First-principles data

Task: estimate the hybrid DFT (HSE06) result for a (10$\bar{1}$0)-oriented hexagonal Ca$_2$Pd$_6$Sb$_3$ surface in P$\bar{6}$2m (6.6 Å thick layer).
Answer: density of states N(E) averaged over approximately E$_F$ ± 0.2 eV 0.521 states/eV per atom

Task: estimate the r2SCAN+D3(BJ)-ATM result for a (100)-oriented tetragonal Ti$_8$In surface in I4/mmm (17.7 Å thick layer).
Answer: calculated band gap 0.00 eV

Q: What does hybrid DFT (HSE06) give for a (100)-oriented orthorhombic Zr$_2$PtSi$_2$Ge surface in Pmn2$_1$ (4.0 Å thick layer) (remark: doubtful: it includes the strain energy of another functional's geometry)?
A: The specific surface energy is 1.57 J/m2.

Task: estimate the SevenNet-0 (machine-learned potential) result for neutral La$_{\mathrm{Ga}}$ (site 1 of 3) in tetragonal La$_2$Cu$_3$Ga$_4$Al in P$\bar{4}$m2 (relative to the pure elements, supercell of 30 atoms).
Answer: defect formation enthalpy ΔH$_f$ 1.83 eV

Q: What does hybrid DFT (HSE06) give for Ta$_{\mathrm{Nb}}$ in tetragonal TiNbRu$_2$ in P4/mmm (1/8 substitution) (remark: doubtful: the cells may differ in a second way, such as a distortion that only some of them made, so their differences needn't come from the stated change)?
A: The density of states N(E) averaged over approximately E$_F$ ± 0.4 eV is 0.553 states/eV per atom.

Q: What does HSE06+D3(BJ) give for Ga$_{\mathrm{Te}}$ in orthorhombic SnTeS$_4$ in Pmn2$_1$ (1/4 substitution) (remark: doubtful: it includes the strain energy of another functional's geometry)?
A: The ΔE$_{sub}$ is -1.68 eV.

Q: What does DFT-PBEsol give for neutral Zr$_{\mathrm{i}}$ in monoclinic Hf$_3$ZrS$_4$Se$_4$ in P2/m (24-atom supercell)?
A: The calculated energy gap between occupied and unoccupied states is 0.000 eV.

Q: What does mTASK give for tetragonal Y$_5$InTe$_4$ in I4/m?
A: The density of states N(E) averaged over approximately E$_F$ ± 0.2 eV is 0.320 states/eV per atom.

Task: estimate the MACE-MPA-0 (machine-learned potential) result for a (001)-oriented tetragonal K$_2$MgGeSe$_4$ surface in I$\bar{4}$2m (10.0 Å thick layer).
Answer: specific surface energy 0.65 J/m2

In the lab, LiNbO3 (R3c) shows an optical gap of 3.78 eV (ferroelectric, direct, optical absorption).
Q: What does HSE03 give for ferroelectric LiNbO3 in R3c?
A: The calculated largest energy gap near the Fermi level is 4.865 eV and the calculated energy gap between occupied and unoccupied states is 4.865 eV.

Task: estimate the DFT-PBEsol result for the (11-20) surface of BaCaAu2As2 in P-3m1 (6.7 Å film).
Answer: mean nearest-neighbour (NN) spacing 2.731 angstrom, distance between the top and bottom atomic planes of the slab 4.791 angstrom and minimum nearest-neighbour distance 2.519 angstrom

Task: estimate the HISS result for the (100) surface of SrAgTeF in P4/nmm (8.6 Å film).
Answer: calculated band gap 1.75 eV

Q: What does Stillinger-Weber (force field) give for Cd3Hg3SeTe5 in P3m1?
A: The bulk modulus K is 44 GPa.

Task: estimate the DFT-PBEsol result for a (110)-oriented tetragonal Hf$_4$RuZn$_3$ surface in P4/mmm (4.6 Å thick layer).
Answer: density of states N(E) averaged over approximately E$_F$ ± 0.2 eV 1.385 states/eV per atom

Task: estimate the DFT-PBEsol result for Mn2Fe4PdNi5 in P2/m.
Answer: lattice constant a 5.012 angstrom, lattice parameter b 3.568 angstrom and c 7.931 angstrom

Q: What does DFT (LDA) give for neutral V$_{\mathrm{Se}}$ (site 2 of 3) in triclinic WSe$_6$ICl$_6$ in P$\bar{1}$ (28-atom supercell)?
A: The density of states N(E) averaged over approximately E$_F$ ± 0.4 eV is 0.580 states/eV per atom.